DFT results

F7KMo2 (space group Fm-3m) was studied in r²SCAN+U, where its total magnetic moment per atom equals 0.0 Bohr magnetons per atom.